DFT results

r2SCAN meta-GGA run on Hf2GeAs (space group P4/mmm) finished: absorptive part of the interband relative permittivity at 3 eV = 16, absorptive part of the interband relative permittivity at 5 eV = 13
r2SCAN meta-GGA run on KEuPd4 (space group F-43m) finished: absorptive part of the interband relative permittivity at 0.5 eV = 39, absorptive part of the interband relative permittivity at 0.75 eV = 20, absorptive part of the interband relative permittivity at 1 eV = 21, absorptive part of the interband relative permittivity at 1.25 eV = 22, absorptive part of the interband relative permittivity at 1.5 eV = 26, absorptive part of the interband relative permittivity at 2 eV = 15
r2SCAN meta-GGA run on ScHf5 (space group P-62m) finished: absorptive part of the interband relative permittivity at 0.5 eV = 30, absorptive part of the interband relative permittivity at 0.75 eV = 36, absorptive part of the interband relative permittivity at 1 eV = 43, absorptive part of the interband relative permittivity at 1.25 eV = 30, absorptive part of the interband relative permittivity at 1.5 eV = 23, absorptive part of the interband relative permittivity at 2 eV = 22
r2SCAN meta-GGA run on VCo2B4 (space group Immm) finished: absorptive part of the interband relative permittivity at 3 eV = 14, absorptive part of the interband relative permittivity at 5 eV = 10